PBEsol (partly with r2SCAN force constants) + T-matrix and Boltzmann transport predicts that a F interstitial defect in magnesium monoxide (MgO) (Fm-3m) (charge -1, no free-carrier scattering, 1e20 defects/cm³) (remark: the same calculation in r2SCAN missed its lab check on dopants that give free carriers; the defect's scattering is probably a little low; may not be converged in the phonon mesh) has a lattice thermal conductivity at 200 K of 48.0 W/(m K), a lattice thermal conductivity at 400 K of 28.1 W/(m K) and a lattice thermal conductivity at 600 K of 19.2 W/(m K).
r2SCAN + T-matrix and Boltzmann transport predicts that a Si interstitial defect in c-boron monophosphide (neutral, 1e20 defects/cm³) (remark: this method missed its lab check) has a lattice thermal conductivity at 200 K of 271 W/(m K), a lattice thermal conductivity at 400 K of 123 W/(m K) and a lattice thermal conductivity at 600 K of 87.0 W/(m K).
r2SCAN + T-matrix and Boltzmann transport gives Sn on the In site in IGZO (ZnInGaO4) (R3m) (ordered model, charge +1, no free-carrier scattering, 1e20 defects/cm³, averaged over directions) (remark: this method missed its lab check on dopants that give free carriers; the defect's scattering is probably a little low; the real, disordered material conducts heat much less well) a lattice thermal conductivity at 200 K of 41.8 W/(m K), a lattice thermal conductivity at 400 K of 16.9 W/(m K) and a lattice thermal conductivity at 600 K of 10.7 W/(m K).
PBEsol (partly with r2SCAN force constants) + T-matrix and Boltzmann transport predicts that Y on the Hf site in monoclinic hafnium(IV) oxide (P2_1/c) (charge -1, no free-carrier scattering, 1e20 defects/cm³, averaged over directions) (remark: the same calculation in r2SCAN missed its lab check on dopants that give free carriers; the defect's scattering is probably a little low; the host's anharmonic force constants fit less well than usual) has a lattice thermal conductivity at 200 K of 19.8 W/(m K), a lattice thermal conductivity at 400 K of 9.10 W/(m K) and a lattice thermal conductivity at 600 K of 6.14 W/(m K).
HSE06 (partly with r2SCAN force constants) + T-matrix and Boltzmann transport predicts that Pt on the C site in 3C-carborundum (charge +2, no free-carrier scattering, 1e20 defects/cm³) (remark: the same calculation in r2SCAN missed its lab check on dopants that give free carriers; the defect's scattering is probably a little low; from a small supercell, whose images affect the defect strongly) has a lattice thermal conductivity at 200 K of 198 W/(m K), a lattice thermal conductivity at 400 K of 148 W/(m K) and a lattice thermal conductivity at 600 K of 115 W/(m K).
r2SCAN + T-matrix and Boltzmann transport gives P on Ga's site in beta-Ga2O3 (C2/m) (tetrahedral Ga site, charge +2, no free-carrier scattering, 1e20 defects/cm³, averaged over directions) (remark: this method missed its lab check on dopants that give free carriers; the defect's scattering is probably a little low) a lattice thermal conductivity at 200 K of 24.1 W/(m K), a lattice thermal conductivity at 400 K of 11.7 W/(m K) and a lattice thermal conductivity at 600 K of 7.90 W/(m K).
r2SCAN + T-matrix and Boltzmann transport predicts that N on As's site in zinc-blende AlAs (F-43m) (neutral, 1e20 defects/cm³) (remark: this method missed its lab check) has a lattice thermal conductivity at 200 K of 67.2 W/(m K), a lattice thermal conductivity at 400 K of 37.6 W/(m K) and a lattice thermal conductivity at 600 K of 26.4 W/(m K).
HSE06 (partly with r2SCAN force constants) + T-matrix and Boltzmann transport predicts that substitutional Au in diamond (carbon) (neutral, 3 unpaired electrons, 1e20 defects/cm³) (remark: the same calculation in r2SCAN missed its lab check; leaves out scattering by the defect's spin or reorientation; from a small supercell, whose images affect the defect strongly) has a lattice thermal conductivity at 200 K of 524 W/(m K), a lattice thermal conductivity at 400 K of 485 W/(m K) and a lattice thermal conductivity at 600 K of 443 W/(m K).
HSE06 (partly with r2SCAN force constants) + T-matrix and Boltzmann transport predicts that Mg on the Si site in β-trisilicon tetranitride (charge -2, no free-carrier scattering, 1e20 defects/cm³, averaged over directions) (remark: the same calculation in r2SCAN missed its lab check on dopants that give free carriers; the defect's scattering is probably a little low; this method makes the pure crystal's conductivity far too high) has a lattice thermal conductivity at 200 K of 159 W/(m K), a lattice thermal conductivity at 400 K of 81.5 W/(m K) and a lattice thermal conductivity at 600 K of 56.4 W/(m K).
PBEsol (partly with r2SCAN force constants) + T-matrix and Boltzmann transport predicts that Ti on In's site in zinc-blende InP (F-43m) (charge +1, no free-carrier scattering, 1e20 defects/cm³) (remark: the same calculation in r2SCAN missed its lab check on dopants that give free carriers; the defect's scattering is probably a little low) has a lattice thermal conductivity at 200 K of 29.9 W/(m K), a lattice thermal conductivity at 400 K of 17.1 W/(m K) and a lattice thermal conductivity at 600 K of 11.8 W/(m K).
PBEsol (partly with r2SCAN force constants) + T-matrix and Boltzmann transport gives a Zn interstitial defect in zinc-blende gallium monophosphide (charge +2, no free-carrier scattering, 1e20 defects/cm³) (remark: the same calculation in r2SCAN missed its lab check on dopants that give free carriers; the defect's scattering is probably a little low) a lattice thermal conductivity at 200 K of 53.7 W/(m K), a lattice thermal conductivity at 400 K of 29.3 W/(m K) and a lattice thermal conductivity at 600 K of 20.8 W/(m K).
HSE06 (partly with r2SCAN force constants) + T-matrix and Boltzmann transport predicts that a Ni interstitial defect in diamond cubic elemental silicon (Fd-3m) (neutral, 1e20 defects/cm³) (remark: the same calculation in r2SCAN missed its lab check; rough, as an atom is too loosely held to be harmonic) has a lattice thermal conductivity at 200 K of 114 W/(m K), a lattice thermal conductivity at 400 K of 64.8 W/(m K) and a lattice thermal conductivity at 600 K of 46.4 W/(m K).
HSE06 (partly with r2SCAN force constants) + T-matrix and Boltzmann transport predicts that an O interstitial defect in wurtzite aluminium nitride (neutral, 1e20 defects/cm³, averaged over directions) (remark: the same calculation in r2SCAN missed its lab check) has a lattice thermal conductivity at 200 K of 294 W/(m K), a lattice thermal conductivity at 400 K of 141 W/(m K) and a lattice thermal conductivity at 600 K of 95.4 W/(m K).
HSE06 (partly with r2SCAN force constants) + T-matrix and Boltzmann transport gives Sr on the Ga site in hexagonal gallium mononitride (charge -1, no free-carrier scattering, 1e20 defects/cm³, averaged over directions) (remark: the same calculation in r2SCAN missed its lab check on dopants that give free carriers; the defect's scattering is probably a little low; from a small supercell, whose images affect the defect strongly) a lattice thermal conductivity at 200 K of 138 W/(m K), a lattice thermal conductivity at 400 K of 81.4 W/(m K) and a lattice thermal conductivity at 600 K of 59.9 W/(m K).
HSE06 (partly with r2SCAN force constants) + T-matrix and Boltzmann transport gives Mn on the Ge site in zinc-blende Ge0.5Si0.5 (F-43m) (ordered model, neutral, 3 unpaired electrons, 1e20 defects/cm³) (remark: the same calculation in r2SCAN missed its lab check; leaves out scattering by the defect's spin or reorientation; rough, as its electronic state depends on the k-points; the real, disordered material conducts heat much less well) a lattice thermal conductivity at 200 K of 40.8 W/(m K), a lattice thermal conductivity at 400 K of 26.7 W/(m K) and a lattice thermal conductivity at 600 K of 21.1 W/(m K).
HSE06 (partly with r2SCAN force constants) + T-matrix and Boltzmann transport predicts that Ge on the As site in cubic boron monoarsenide (charge -1, no free-carrier scattering, 1e20 defects/cm³) (remark: the same calculation in r2SCAN missed its lab check on dopants that give free carriers; the change in the bonds probably reaches beyond the atoms calculated) has a lattice thermal conductivity at 200 K of 1240 W/(m K), a lattice thermal conductivity at 400 K of 690 W/(m K) and a lattice thermal conductivity at 600 K of 416 W/(m K).
PBEsol (partly with r2SCAN force constants) + T-matrix and Boltzmann transport predicts that Sb on In's site in wurtzite InN (P63mc) (charge +2, no free-carrier scattering, 1e20 defects/cm³, averaged over directions) (remark: the same calculation in r2SCAN missed its lab check on dopants that give free carriers; the defect's scattering is probably a little low; the host's gap nearly or wholly closes in this functional) has a lattice thermal conductivity at 200 K of 117 W/(m K), a lattice thermal conductivity at 400 K of 57.3 W/(m K) and a lattice thermal conductivity at 600 K of 37.4 W/(m K).
HSE06 (partly with r2SCAN force constants) + T-matrix and Boltzmann transport predicts that Sn on the As site in zinc-blende gallium monoarsenide (charge -1, no free-carrier scattering, 1e20 defects/cm³) (remark: the same calculation in r2SCAN missed its lab check on dopants that give free carriers; the defect's scattering is probably a little low) has a lattice thermal conductivity at 200 K of 49.1 W/(m K), a lattice thermal conductivity at 400 K of 25.6 W/(m K) and a lattice thermal conductivity at 600 K of 17.2 W/(m K).
HSE06 (partly with r2SCAN force constants) + T-matrix and Boltzmann transport predicts that substitutional Si in germanium-I (neutral, 1e20 defects/cm³) (remark: the same calculation in r2SCAN missed its lab check) has a lattice thermal conductivity at 200 K of 89.1 W/(m K), a lattice thermal conductivity at 400 K of 43.9 W/(m K) and a lattice thermal conductivity at 600 K of 28.8 W/(m K).
PBEsol (partly with r2SCAN force constants) + T-matrix and Boltzmann transport gives P on the O site in wurtzite beryllium monoxide (charge -1, no free-carrier scattering, 1e20 defects/cm³, averaged over directions) (remark: the same calculation in r2SCAN missed its lab check on dopants that give free carriers; the defect's scattering is probably a little low; the change in the bonds probably reaches beyond the atoms calculated) a lattice thermal conductivity at 200 K of 274 W/(m K), a lattice thermal conductivity at 400 K of 141 W/(m K) and a lattice thermal conductivity at 600 K of 99.2 W/(m K).
HSE06 (partly with r2SCAN force constants) + Boltzmann transport (3- and 4-phonon and isotope scattering) predicts that α-aluminum(III) oxide (R-3c) (averaged over directions) (remark: not checked against measurements) has a lattice thermal conductivity at 200 K of 72.5 W/(m K), a lattice thermal conductivity at 300 K of 37.3 W/(m K), a lattice thermal conductivity at 400 K of 25.6 W/(m K) and a lattice thermal conductivity at 600 K of 16.2 W/(m K). Experiment gives it a thermal conductivity of 30 W/(m K) (hexagonal).
PBEsol (partly with r2SCAN force constants) + T-matrix and Boltzmann transport gives B on P's site in zinc-blende AlP (F-43m) (charge -2, no free-carrier scattering, 1e20 defects/cm³) (remark: the same calculation in r2SCAN missed its lab check on dopants that give free carriers; the defect's scattering is probably a little low) a lattice thermal conductivity at 200 K of 110 W/(m K), a lattice thermal conductivity at 400 K of 48.4 W/(m K) and a lattice thermal conductivity at 600 K of 30.7 W/(m K).
PBEsol (partly with r2SCAN force constants) + T-matrix and Boltzmann transport gives Si on the B site in c-boron nitride (charge +1, no free-carrier scattering, 1e20 defects/cm³) (remark: the same calculation in r2SCAN missed its lab check on dopants that give free carriers; the defect's scattering is probably a little low) a lattice thermal conductivity at 200 K of 1030 W/(m K), a lattice thermal conductivity at 400 K of 407 W/(m K) and a lattice thermal conductivity at 600 K of 312 W/(m K).
PBEsol (partly with r2SCAN force constants) + T-matrix and Boltzmann transport predicts that F on the As site in zinc-blende indium monoarsenide (F-43m) (charge +2, F relaxed off the site, no free-carrier scattering, 1e20 defects/cm³) (remark: the same calculation in r2SCAN missed its lab check on dopants that give free carriers; the defect's scattering is probably a little low; the host's gap nearly or wholly closes in this functional; rough, as a distortion around the defect is nearly unstable) has a lattice thermal conductivity at 200 K of 9.52 W/(m K), a lattice thermal conductivity at 400 K of 5.75 W/(m K) and a lattice thermal conductivity at 600 K of 4.15 W/(m K).
PBEsol (partly with r2SCAN force constants) + T-matrix and Boltzmann transport gives Ca on the Zn site in B4 zinc monoxide (neutral, 1e20 defects/cm³, averaged over directions) (remark: the same calculation in r2SCAN missed its lab check) a lattice thermal conductivity at 200 K of 58.8 W/(m K), a lattice thermal conductivity at 400 K of 27.4 W/(m K) and a lattice thermal conductivity at 600 K of 17.0 W/(m K).
PBEsol (partly with r2SCAN force constants) + T-matrix and Boltzmann transport gives Zn on the Ga site in zinc-blende gallium(III) antimonide (charge -1, no free-carrier scattering, 1e20 defects/cm³) (remark: the same calculation in r2SCAN missed its lab check on dopants that give free carriers; the defect's scattering is probably a little low; the host's gap nearly or wholly closes in this functional) a lattice thermal conductivity at 200 K of 43.3 W/(m K), a lattice thermal conductivity at 400 K of 19.3 W/(m K) and a lattice thermal conductivity at 600 K of 11.5 W/(m K).
r2SCAN + T-matrix and Boltzmann transport gives Pt on the Sn site in rutile tin(IV) oxide (P4_2/mnm) (neutral, 1e20 defects/cm³, averaged over directions) (remark: this method missed its lab check) a lattice thermal conductivity at 200 K of 66.0 W/(m K), a lattice thermal conductivity at 400 K of 30.3 W/(m K) and a lattice thermal conductivity at 600 K of 19.6 W/(m K).